{"compound": "WNbGe2Si2 (010)", "space_group": "Cm, no. 8", "system": "d_slab = 9.8 Å", "method": "DFT (PBEsol)", "D(E) averaged from about 0.2 eV below to about 0.2 eV above E_F [states/eV per atom]": 0.505}
{"compound": "GaAlSc2O6", "space_group": "R3, no. 146", "method": "DFT (PBE)", "remark": "doubtful: it includes the strain energy of another functional's geometry", "ΔH_f [eV/atom]": -2.91}
{"compound": "Lu4NiCd", "space_group": "F-43m", "system": "neutral Cd vacancy, 24-atom cell, from the pure elements", "method": "SevenNet-l3i5+D3(BJ) (machine-learned potential)", "ΔE_f [eV]": 1.62}
{"compound": "rutile OsO2", "system": "neutral vacancy on the Os sublattice (V_{Os}), 24-atom supercell, O-rich conditions", "method": "DFT-LDA", "remark": "doubtful: it includes the strain energy of another functional's geometry", "ΔE_f [eV]": -2.27}
{"compound": "CdBaSbF (100)", "space_group": "P4/nmm, no. 129", "system": "d_slab = 7.0 Å", "method": "PET-OMat-S+D3(BJ) (machine-learned potential)", "surface energy per unit area [J/m^2]": 0.69}
{"compound": "AlN", "space_group": "F-43m, no. 216", "method": "DFT (PBEsol)", "lattice constant a [Å]": 4.378, "D_calc [g/cc]": 3.245, "mean NN distance [Å]": 1.896, "shortest nearest-neighbor distance [Å]": 1.896, "measured": "a = 4.38 Å (zincblende, metastable polytype); AlN (2H, P63mc): density 3.26 g/cm³"}
{"compound": "Mg5Pb", "space_group": "R32", "system": "neutral Pb vacancy, 24-atom cell, Mg-rich", "method": "TPSS", "remark": "doubtful: it includes the strain energy of another functional's geometry", "ΔE_f [eV]": 0.85}
{"compound": "ScIn2AlO6", "space_group": "R3", "system": "neutral In vacancy (site 1 of 2), 40-atom cell", "method": "optB88-vdW", "net μ_spin per cell [μB]": 3, "largest single-site spin moment (m_max) [μB]": 0.523}
{"compound": "AlPSe4", "space_group": "C2, no. 5", "method": "HSE06@PBE", "theoretical largest eigenvalue gap in the neighborhood of the Fermi level [eV]": 2.287, "theoretical energy gap between occupied and unoccupied states [eV]": 2.287}
{"compound": "NbZrHfN3 (010)", "space_group": "Imm2, no. 44", "system": "d_slab = 6.7 Å", "method": "DFT (PBEsol)", "remark": "doubtful", "D(E) averaged from about 0.2 eV below to about 0.2 eV above E_F [states/eV per atom]": 0.340}
{"compound": "MoWS2Se2", "space_group": "Pm, no. 6", "system": "sheet, 1-layer", "method": "r²SCAN+D3(BJ)", "VBM depth below vacuum [eV]": 5.67}
{"compound": "ordered PbS0.5Se0.5 (11-20)", "space_group": "R-3m, no. 166", "system": "d_slab = 8.5 Å", "method": "SevenNet-l3i5 (machine-learned potential)", "surface energy per unit area [J/m^2]": 0.22}